Q: What does r2SCAN give for AlIr₄Ti₃ (Pmma)?
A: The mean Bader basin volume (Ti) is 8.7 Å³, the mean Bader basin volume (Ir) is 21.4 Å³ and the mean Bader basin volume (Al) is 5.3 Å³.

Task: estimate the r2SCAN result for FeCu₃S₄ (P4̄3m) (remark: metallic, and in good metals electrons carry most of the heat).
Answer: bulk over shear modulus 1.89, longitudinal sound speed 4.26 km/s, transverse sound speed 2.37 km/s, mean sound speed 2.64 km/s, Debye temperature 295 K and minimum lattice thermal conductivity 0.71 W/(m K)